r2SCAN meta-GGA run on Ba₃ZnRu₂O₉ [P6₃/mmc] finished: electron density of states mass = 7.4 m_e, effective density of conduction states at 300 K = 5.1e+20 per cm³, distance to the next conduction band of its spin = 0.00 eV, hole mass = 5.9 m_e, hole density of states mass = 9.3 m_e, effective density of valence states at 300 K = 7.1e+20 per cm³
r2SCAN+rVV10 run on CsK₂CuS₂ [Pnnm] finished: electron density of states mass = 0.52 m_e, effective density of conduction states at 300 K = 9.3e+18 per cm³, distance to the next conduction band = 0.86 eV, hole mass = 3.7 m_e, hole density of states mass = 8.4 m_e, effective density of valence states at 300 K = 6.2e+20 per cm³
r2SCAN+U run on FeGeO₃ clinopyroxene finished: electron density of states mass = 0.37 m_e, effective density of conduction states at 300 K = 5.6e+18 per cm³, distance to the next conduction band of its spin = 1.59 eV, hole mass = 13 m_e, hole density of states mass = 11 m_e, effective density of valence states at 300 K = 9.6e+20 per cm³
r2SCAN meta-GGA run on CuInHfS3 [P21/m] finished: electron density of states mass = 2.2 m_e, effective density of conduction states at 300 K = 8e+19 per cm³, distance to the next conduction band = 0.30 eV, hole mass = 1.6 m_e, hole density of states mass = 3.6 m_e, effective density of valence states at 300 K = 1.7e+20 per cm³
r2SCAN meta-GGA run on matteuccite (NaHSO₄·H₂O) finished: electron density of states mass = 0.55 m_e, effective density of conduction states at 300 K = 1e+19 per cm³, distance to the next conduction band = 2.48 eV, hole mass = 13 m_e, hole density of states mass = 13 m_e, effective density of valence states at 300 K = 1.2e+21 per cm³
r2SCAN meta-GGA run on SrInNbO₅ [C2/c] finished: electron density of states mass = 0.61 m_e, effective density of conduction states at 300 K = 1.2e+19 per cm³, distance to the next conduction band = 0.26 eV, hole mass = 3.0 m_e, hole density of states mass = 5.1 m_e, effective density of valence states at 300 K = 2.9e+20 per cm³
r2SCAN+rVV10 run on K₄AgBr₅ [I4] finished: electron density of states mass = 0.41 m_e, effective density of conduction states at 300 K = 6.7e+18 per cm³, distance to the next conduction band = 2.40 eV, hole mass = 2.3 m_e, hole density of states mass = 8.2 m_e, effective density of valence states at 300 K = 5.9e+20 per cm³
r2SCAN+rVV10 run on LaZnGeBr [R3̄m] finished: electron density of states mass = 1.4 m_e, effective density of conduction states at 300 K = 4.1e+19 per cm³, distance to the next conduction band = 0.61 eV, hole mass = 1.6 m_e, hole density of states mass = 2.9 m_e, effective density of valence states at 300 K = 1.2e+20 per cm³
r2SCAN meta-GGA run on CsEuO₂ [P6₃/mmc] finished: electron density of states mass = 3.7 m_e, effective density of conduction states at 300 K = 1.8e+20 per cm³, distance to the next conduction band of its spin = 0.00 eV, distance to the conduction bottom of the other spin = 2.19 eV, hole mass = 2.4 m_e, hole density of states mass = 4.6 m_e
r2SCAN meta-GGA run on CsGa₂H₃P₂O₁₀ [P2₁/c] finished: electron density of states mass = 0.48 m_e, effective density of conduction states at 300 K = 8.4e+18 per cm³, distance to the next conduction band = 0.32 eV, hole mass = 5.3 m_e, hole density of states mass = 7.3 m_e, effective density of valence states at 300 K = 4.9e+20 per cm³
r2SCAN meta-GGA run on SrCaCu₂O₄ [I4/mmm] finished: electron density of states mass = 1.7 m_e, effective density of conduction states at 300 K = 5.4e+19 per cm³, distance to the next conduction band of its spin = 4.15 eV, hole mass = 0.46 m_e, hole density of states mass = 3.8 m_e, effective density of valence states at 300 K = 1.9e+20 per cm³
r2SCAN meta-GGA run on Cs₂RbGaO₃ [C2/m] finished: electron density of states mass = 0.38 m_e, effective density of conduction states at 300 K = 5.8e+18 per cm³, distance to the next conduction band = 1.23 eV, hole mass = 18 m_e, hole density of states mass = 10 m_e, effective density of valence states at 300 K = 7.9e+20 per cm³